{"formula": "distorted form of the adsorbate-free c-TaN(100) surface", "case": "surface Ta atom (bonded to 5 N, and to N of the adsorbate; 0.5 Å below the adsorbate-free surface's top heavy atom; one of 2 alike) beside intact adsorbed Sn(NMe2)4, coverage 0.65 per nm²", "xc": "r2SCAN+rVV10", "remark": "the thin slab distorts; the surface is metastable, as it has a lower form; at best metastable, as a reacted form is lower", "shortest bond length Ta-N [Å]": 2.23, "longest bond length Ta-N [Å]": 2.31, "bond length Ta-N (to the adsorbate) [Å]": 2.30}